First-principles data

Task: estimate the transition-state theory on rev-vdW-DF2//r2SCAN+rVV10 result for the reaction [C2H2N3]* + Hf(NMe2)4 → NMe2* + [C2H2N3]Hf(NMe2)3* (Hf(NMe2)4 = tetrakis(dimethylamido)hafnium) at a full inhibitor layer of 1,2,4-triazole (bound by triazole + OH* → C2H2N3* + H2O; 4.2 per nm²), less one molecule per cell, on a-HfO2 (6.7 OH/nm²) (surface cell area 1.19 nm², p = 10 Pa) (remark: not checked against measurements; from a constrained structure, not a true saddle; one patch of a glass that a learned potential made; the product can fall back, so it assumes a further step that takes 1 s; with estimated vibrations).
Answer: log10 of the net rate per site in s⁻¹, ignoring competing reactions (150 °C) -13.1, log10 of the net rate per site in s⁻¹, ignoring competing reactions (250 °C) -14.4 and log10 of the net rate per site in s⁻¹, ignoring competing reactions (350 °C) -15.5

Q: What does ωB97M(2)//PBE0-D3(BJ) give for the gas-phase reaction Al(C2H5)2Br → Al(C2H5)2 + Br (remark: not checked against measurements)?
A: The reaction enthalpy at 298 K is 448.1 kJ/mol.

Task: estimate the HSE result for Co incorporated on the Si sublattice (CoSi) in 4H-SiC (4H polytype, charge -2, spin 3/2, on the hexagonal site of Si, about C3v symmetry, nucleus: C with 4 Si at 1.87 to 1.90 Å, 4.77 Å from the atom with the most spin, mean of 9 alike).
Answer: principal ¹³C hyperfine value (smallest in size) 1.91 MHz, principal ¹³C hyperfine value (middle in size) 1.93 MHz, principal ¹³C hyperfine value (largest in size) 3.18 MHz and core-polarization part of the isotropic ¹³C hyperfine coupling -0.24 MHz

Q: What does RPBE on r2SCAN geometries give for Ru migration by the vacancy mechanism in Ta4N3 [I4/mmm] (an ordered alloy, on Ta's site, paired with a vacancy of Ta, rich limits set by the pure elements or spontaneous vacancies, ignoring other compounds) (remark: the same calculation in r2SCAN missed its lab check; diffusion in real samples may be far faster)?
A: The activation energy of diffusion with equilibrium vacancies (Ta-rich) is 3.42 eV and the activation energy of diffusion with equilibrium vacancies (N-rich) is 3.33 eV.

Task: estimate the r²SCAN result for the Σ41 (443)[1-10] symmetric tilt grain boundary in bcc W (remark: this method missed its lab check).
Answer: grain boundary energy 2.781 J/m² and excess volume per area 0.31 Å

Q: What does LAK on r2SCAN geometries give for an O atom (bonded to 3 In and 1 Zn at 2.01 to 2.38 Å) in amorphous In-Zn-O with In:Zn = 1:1 (undefected host, quenched structure no. 2) (remark: such values missed their lab check; a learned potential made the glass)?
A: The quadrupole coupling C_Q of ¹⁷O is -3.67 MHz.

Q: What does rev-vdW-DF2 give for the reaction Mo((CH3)3CN)2(N(CH3)2)2(NH2)* + H* → Mo((CH3)3CN)2(N(CH3)2)(NH2)* + HN(CH3)2* on Mo/N-terminated β-Mo2N(001) (remark: this method missed its lab check)?
A: The activation barrier from the separately adsorbed reactants is 1.23 eV.

Q: What does r²SCAN give for polar Pca2₁ ZrO2 containing Y on 6.25% of cation sites together with compensating O-site vacancies on 1.56% of O sites ((001) film, ε_xx = ε_yy = +2%, single SQS cell (Zr30Y2O63)) (remark: not checked against measurements)?
A: The lattice constant a is 5.401 Å, the lattice constant b is 5.189 Å and the lattice constant c is 5.069 Å.

Task: estimate the r2SCAN-D4//ωB97X-D3(BJ) result for SiClBrI⁻ formation by electron attachment to gas-phase SiClBrI2 with loss of a neutral iodine atom (remark: not checked against measurements).
Answer: thermochemical threshold energy at 0 K -0.10 eV

Q: What does r²SCAN give for a Ga atom (neighbours O at 1.83, 1.85, 1.87 and 1.87 Å; nearest metal Zn at 2.82 Å; 4.46 Å from the defect) at an O vacancy (charge +1; the missing O was bonded to 1 Ga and 3 Zn; nearest metals Ga at 1.6 Å, Zn at 2.0 Å, Zn at 2.2 Å, Zn at 2.3 Å and Zn at 3.2 Å) in amorphous Ga-Zn-O with Ga:Zn = 1:2 (remark: not checked against measurements; a learned potential made the glass; this method's Ga and In couplings were 30 to 70% too small in two measured radicals; the isotropic part lacks core polarization; this form is never the stable one in HSE06)?
A: The isotropic ⁶⁹Ga hyperfine coupling is 79.8 MHz, the principal ⁶⁹Ga hyperfine value (smallest in size) is 76.7 MHz, the principal ⁶⁹Ga hyperfine value (middle in size) is 76.9 MHz and the principal ⁶⁹Ga hyperfine value (largest in size) is 85.8 MHz.

Task: estimate the B2GP-PLYP-D3(BJ)//ωB97X-D3(BJ) result for the gas-phase dissociation InH3(NCMe) → InH2(NCMe) + H (NCMe: acetonitrile) (remark: not checked against measurements).
Answer: bond dissociation energy at 0 K 3.06 eV

Q: What does optB88-vdW//rev-vdW-DF2 give for the reaction CH3CH2C(O)CHCCHC* + O* → CH3CHC(O)CHCCHC* + OH* on Ru(0001) (remark: the same calculation in rev-vdW-DF2 missed its lab check; the barrier may be too low, as DFT didn't follow the whole path)?
A: The activation barrier from the separately adsorbed reactants is 1.25 eV.

Task: estimate the ωB97M-V/SMD//B3LYP-D4 result for the fourth intermediate in the aqueous cleavage of the Si-N bond of Si(NH2)F2-NH2 (a cluster model of silicon nitride) by HF (3 further explicit waters, etchant at 1 mol/L, associative path; at this point: adduct).
Answer: Si-N Wiberg bond order (bond to the leaving group) 0.45, intrinsic atomic orbital charge on the central Si 1.93 e, intrinsic atomic orbital charge on the leaving N -0.76 e and Si-O Wiberg bond order (new bond) 0.57

Task: estimate the PBE0-D3(BJ) result for the gas-phase reaction Co(dmp)2 → Co(dmp) + dmp (dmp: 3-dimethylaminopropyl) (remark: not checked against measurements; a ground state's spin is unsure).
Answer: bond dissociation enthalpy at 298 K 287.7 kJ/mol and reaction entropy at 298 K and 1 bar 258 J/(mol K)

Task: estimate the transition-state theory on optB88-vdW//r2SCAN+rVV10 (no better than guessing on published processes) result for the initial uptake of (cyclopentadienyl)tris(dimethylamido)hafnium after the inhibitor pyrrole (100 Pa; a layer with a one-molecule gap in each cell wherever it stays) on W(110) (clean) vs. a-SiO2 (4.1 OH nm⁻²) (p_precursor = 10 Pa) (remark: r2SCAN+rVV10 missed its lab check on sticking probabilities; first steps on ideal surfaces, not a film's selectivity; one patch of a glass that a learned potential made; the slab has a lower form; this approach missed its lab check on selectivity; uptake on SiO2 is rough; uptake on W(110) is rough).
Answer: log10 of the uptake rate on W(110) over that on SiO2 (150 °C) -4.5, log10 of the uptake rate on W(110) over that on SiO2 (250 °C) -5.7 and log10 of the uptake rate on W(110) over that on SiO2 (350 °C) -6.6

Task: estimate the LAK on r2SCAN geometries result for an O atom (bonded to 1 In and 3 Zn; 3.32 Å from the defect) at an O vacancy (charge 0; the missing O was bonded to 1 In and 2 Ga; nearest metals Ga at 1.6 Å, Ga at 1.6 Å, In at 2.7 Å, Ga at 3.2 Å and Zn at 3.3 Å) in amorphous oxide with a metal composition of In:Ga:Zn = 2:1:2 (remark: such values missed their lab check; a learned potential made the glass).
Answer: quadrupole coupling C_Q of ¹⁷O -3.65 MHz